We ran r²SCAN on intermetallic MgPd<sub>5</sub>Pt<sub>6</sub> (space group Immm, orthorhombic) and found that its states at the Fermi level per eV per atom of its element (Pd 4d) is 1.42 and its states at the Fermi level per eV per atom of its element (Pt 5d) is 1.61. We ran r²SCAN on Mg11Au4In9 (space group Cmmm) and found that its states at the Fermi level per eV per atom of its element (Au 5d) is 0.050, its states at the Fermi level per eV per atom of its element (In 5s) is 0.11 and its states at the Fermi level per eV per atom of its element (In 5p) is 0.47.